Simulation summary

Formula  Space group  Case  Functional  Remark  Metastable (0/-) level relative to the valence band maximum [eV]
o-HfO2  #29  Si-Mg pair (SiHf–MgHf)  r2SCAN meta-GGA  the host may rearrange around Mg_Hf–Si_Hf(0)  1.17